crystal & symmetry & system & functional & remark & result \\
\hline
a-InGaO (In:Ga = 1:1) & - & O atom (bonded to 2 In and 1 Ga; 2.65 Å from the defect) at an O vacancy holding one H (charge +1; as H on metal; the missing O was bonded to 2 In and 2 Ga; nearest metals Ga at 1.6 Å, In at 2.2 Å, In at 2.3 Å, Ga at 2.6 Å and Ga at 3.6 Å) & LAK on r²SCAN geometries & such values missed their lab check; a learned potential made the glass & ¹⁷O C_Q 3.51 MHz \\
the reaction CH2CH* → C2H2* + H* on Rh(100) & - & - & harmonic transition-state theory on r²SCAN+rVV10//rev-vdW-DF2 & the same calculation in rev-vdW-DF2 missed its lab check on barriers & log₁₀ of the forward rate constant k$_{f}$ (s⁻¹) at 200 °C 12.8; log₁₀ of the forward rate constant k$_{f}$ (s⁻¹) at 300 °C 12.9; log₁₀ of the forward rate constant k$_{f}$ (s⁻¹) at 400 °C 12.9; log10 of the reverse rate constant in s⁻¹ at 300 °C, per site at unit coverages 6.2 \\
one HF molecule on free-standing graphene with a ten-atom hole (two fused rings) whose 8 rim atoms each carry one H & - & at the transition state for passing through & r²SCAN+rVV10 & - & pore expansion (mean in-plane displacement of the nearest atoms away from the guest) 0.08 Å \\
interfacial diffusion of Pt at the Rh(111)/α-Al$_{2}$O$_{3}$(0001) coincidence interface with Al termination & - & 3:1 lattice match, 30° rotation, strains of -2.2% and -2.2% in Al$_{2}$O$_{3}$ & r²SCAN & this method missed its lab check; an idealized interface; the cell's two interfaces act on each other across the thin layer & sum of migration energy along [$\bar{1}$01] and any defect formation energy 2.64 eV; sum of migration energy along [1$\bar{2}$1] and any defect formation energy 2.64 eV; activation energy in the easiest direction minus the bulk value -0.97 eV; activation energy in the easiest direction minus the bulk value, plus the segregation energy -0.95 eV \\
InP & No. 216 & C_In at the In core of the 90° Shockley partial dislocation, Burgers vector 1/6⟨112⟩, line along ⟨110⟩, glide plane (111), core structure: glide set, with the double-period reconstruction, one defect per 16.7 Å of line & dielectric-dependent r²SCAN hybrid on r²SCAN geometries & the same calculation in r2SCAN missed its lab check in Si; the core shifts or is rebuilt, so it depends on the defects' spacing; includes the potential of a charged line, which depends on the cell & dislocation binding energy (positive = attractive), E$_{F}$ at 64% of the gap above the VBM, charge +2 at the core and +1 in the bulk 1.52 eV \\
bare C54-TiSi2(001) & - & C atom (bonded to H and 2 C, and to Ti of the surface) of intact adsorbed RuCp2, coverage 0.64 per nm² & r²SCAN+rVV10 & the thin slab distorts; the surface is metastable, as it has a lower form; partly dissociated, with a bond stretched by over 18%; a bond of the surface opens & d(C–H) 1.08 Å; min. C-C bond distance 1.43 Å; longest C-C bond distance 1.44 Å; adsorbate–substrate bond distance d(C–Ti) 2.36 Å; vertical position with respect to the top non-H surface atom prior to adsorption 2.4 Å \\
SiH$_{2}$I$_{2}$* scission to SiHI$_{2}$* + H* on Si-terminated PtSi (011) (axis convention b < a < c) precovered by 15.8 Si nm⁻² & - & lateral cell area: 1.58 nm² & r²SCAN+rVV10//rev-vdW-DF2 & the same calculation in rev-vdW-DF2 missed its lab check on clean surfaces' barriers; the search may have missed a lower arrangement of the layer & activation energy (E$_{a}$) relative to the adsorbed reactant state 0.52 eV; TS energy vs. gas-phase reactant -0.11 eV \\
a 5-atom Pd cluster on bare β-Si3N4(0001) & - & lowest heaped or upright form & r²SCAN+rVV10 & the surface is metastable, as it has a lower form & shortest intracluster Pd–Pd distance 2.55 Å; shortest adsorbate–N(surface) distance 2.17 Å; q$_{B}$(cluster) -0.45 e; sum of the Hirshfeld spin moments of the cluster atoms 0.0 μ_B; adhesion energy relative to the free cluster frozen in its supported geometry (positive = bound) 11.08 eV \\
ordered Ga$_{0.25}$Al$_{0.75}$P & No. 215 & tungsten interstitial, atomically ordered alloy & DD-RSH-CAM & a lower state may be missing; this method missed its lab check on levels & emission FWHM at 300 K for hole capture in charge state 0 0.23 eV \\
sinoite (Si$_{2}$N$_{2}$O) & - & antisite nitrogen on the oxygen sublattice next to fluorine substituting for oxygen, charge +1, spin 1/2, about Cs symmetry, nucleus: O with 2 Si at 1.62 to 1.63 Å, 5.18 Å from the atom with the most spin, mean of 2 alike & r²SCAN on HSE06 geometries & in a test radical the isotropic part was over 25% off the all-electron value & isotropic part of the ¹⁷O hyperfine tensor -2.82 MHz; anisotropic part b of the ¹⁷O hyperfine interaction (A∥ = a$_{iso}$ + 2b) -0.51 MHz \\
clean m-ZrO$_{2}$($\bar{1}$11) & - & C atom (bonded to 2 O and C, and to O of the surface) of intact adsorbed CF3COOH, coverage 0.75 × 10¹⁴ cm⁻² & r²SCAN+rVV10 & at best metastable, as a reacted form is lower; a bond of the surface opens & shortest C–O bond length 1.31 Å; d$_{max}$(C–O) 1.47 Å; r(C-C) 1.55 Å; adsorbate–substrate bond distance d(C–O) 1.40 Å; vertical position with respect to the top non-H surface atom prior to adsorption 0.9 Å \\
gas-phase reaction CrI3 → CrI2 + I & - & - & CCSD(T)//PBE0-D3(BJ) & a large T1 diagnostic; the program warned about an electronic state & reaction enthalpy for bond cleavage at 298 K 164.0 kJ/mol \\
TiC & No. 225 & vacancy-assisted scandium migration, substituting for Ti, as a complex with a vacant Ti site & optB86b-vdW on r²SCAN geometries & not checked against measurements; an upper bound; a lower path may be missing; activation energies built on it missed their lab check & migration energy for three-dimensional diffusion 6.01 eV; energy of the highest solute–vacancy exchange transition state above the lowest-energy solute–vacancy pair 3.79 eV \\
a-InZnO (In:Zn = 5:1) & - & In atom (bonded to 6 O; to 5 O without the defect; 3.37 Å from the defect) at interstitial H (charge +1; as a hydroxyl; nearest metals Zn at 2.5 Å, In at 2.6 Å, In at 2.7 Å, In at 2.9 Å and In at 3.1 Å) & r²SCAN & such values missed their lab check, which had only other elements; a learned potential made the glass & quadrupole coupling constant C_Q of ¹¹⁵In 224 MHz; quadrupole asymmetry parameter η 0.17 \\
RhSi & Pnma & C migration by the interstitial mechanism, at the highest saddle for diffusion along [100], C next to 3 Rh and 2 Si & r²SCAN & - & C Bader charge -1.30 e; V$_{Bader}$(C) 9.7 Å³ \\
gaseous ScH2(OH) & - & name: dihydrido(hydroxo)scandium & binary-encounter-Bethe (BEB) theory on G0W0 levels//ωB97X-D3(BJ) & not checked against measurements & total electron-impact ionization cross section at 70 eV 7.14 Å²; total electron-impact ionization cross section at 100 eV 6.92 Å²; total electron-impact ionization cross section at 200 eV 5.52 Å²; total electron-impact ionization cross section at 500 eV 3.28 Å²; total electron-impact ionization cross section at 1000 eV 2.00 Å² \\
α-cristobalite SiO2(101) with 4.9 single silanols per nm² & - & band of the Si-Cl stretch of Cl bonded to Si (one mode per cell) at the reacting site after the step O-SiMe3* + SiH2Cl2 → O-SiH2Cl* + SiMe3Cl (earlier: SiMe3(NMe2) binds at O-H and loses NMe2 as HNMe2), 1.6 nm² cell & GGA-PBEsol & not checked against measurements; the product may have lower forms; rough, from few k-points & total in-plane IR intensity per cell (both components added) 120 km/mol \\
TiN(111) capped by a complete NH layer occupying the next N layer's sites & - & reaction N-H* + WF6 → N-WF5* + HF (first ligand exchange), lateral cell area of 0.93 nm² & rev-vdW-DF2//r²SCAN+rVV10 & r2SCAN+rVV10 missed its lab check on barriers; a higher saddle may lie on the way; a lower path may exist & E$_{a}$ from the adsorbed state 1.62 eV; relative energy of the transition state (zero = separated reactants) 0.64 eV \\
hexagonal La2O3 & P-3m1 & N on O's site next to Zr on La's site, charge +3, at a 4-fold site of O, C1 symmetry & r²SCAN & - & N–O bond length at the defect 1.366 Å; total spin moment m$_{spin}$ 1 μ_B \\
gas-phase protolysis Ru(C2H5)Cp(CO)2 + CH$_{3}$CH$_{2}$OH → Ru(CH$_{3}$CH$_{2}$O)(C$_{2}$H$_{5}$)(CO)$_{2}$ + CpH & - & - & transition-state theory with Eckart tunneling on ωB97M-V//ωB97X-D3(BJ) & this method missed its lab check on rates & log10 of the per-collision reaction probability at 100 °C in the high-pressure limit -24.8; log10 of the per-collision reaction probability at 200 °C in the high-pressure limit -20.8; log10 of the per-collision reaction probability at 300 °C in the high-pressure limit -18.2; log10 of the per-collision reaction probability at 400 °C in the high-pressure limit -16.4 \\
gas-phase addition Mo((CH3)3CN)2(N(CH3)2)2 + HCl → Mo((CH3)3CNH)((CH3)3CN)(N(CH3)2)2Cl & - & - & transition-state theory with Eckart tunneling on PW6B95-D3(BJ)//ωB97X-D3(BJ) & not checked against measurements; overstated, as the saddle lies below the reactants; may be far slower at low pressure & log10(k$_{∞}$/cm³ molecule⁻¹ s⁻¹) at 100 °C -10.2; log10(k$_{∞}$/cm³ molecule⁻¹ s⁻¹) at 200 °C -10.9; log10(k$_{∞}$/cm³ molecule⁻¹ s⁻¹) at 300 °C -11.4; log10(k$_{∞}$/cm³ molecule⁻¹ s⁻¹) at 400 °C -11.8 \\
low-density non-crystalline InGaZnO$_{4}$ (mass density 5.53 g/cm³) & - & O atom (neighbours Ga at 1.83 Å (which has 4 O), Ga at 1.83 Å (2 O), Zn at 2.00 Å (4 O); 2.89 Å from the defect) at an O vacancy holding one H (charge 0; as H on metal; the missing O was bonded to 1 Ga and 2 Zn; nearest metals Zn at 1.6 Å, Zn at 1.8 Å, Ga at 2.2 Å, Zn at 3.3 Å and Ga at 3.3 Å) & HSE06 on r²SCAN geometries & a learned potential made the glass; this form is never the stable one in HSE06 & s-channel spin population in the atom's projector augmented-wave sphere 0.005 electrons; p spin population ρ$_{p}$ inside the atom's PAW sphere 0.068 electrons \\
one Ne atom interacting with a free-standing 1H-MoSe$_{2}$ monolayer containing one V_Se on its top face & - & at the top of the permeation barrier & r²SCAN+rVV10 & bonds of the sheet break open; new bonds form within the sheet & mean in-plane outward displacement of the nearest Se atoms from the guest (pore widening) 0.61 Å; maximum atomic displacement in the sheet 1.61 Å; energy penalty for distortion of the host sheet 4.83 eV; total magnetization 0.00 μ_B; maximum magnitude of an atomic moment opposed to the main moment, PAW-sphere integrated 0.73 μ_B; largest magnitude among the atomic moments, PAW sphere 0.73 μ_B \\
NbC & No. 225 & chlorine interstitial, Cl kicks out one C and occupies its site, Cl$_{2}$ partial pressure of 1 bar, neglecting compound formation & r²SCAN+rVV10 on rescaled r²SCAN geometries & not checked against measurements; the defect's cell may have distorted, which slightly raises its energy; the small cell strains the interstitial, raising its energy & log10 of the chlorine solubility (atoms per host atom) at 100 °C -92.2; log10 of the chlorine solubility (atoms per host atom) at 400 °C -52.6; log10 of the chlorine solubility (atoms per host atom) at 800 °C -34.2 \\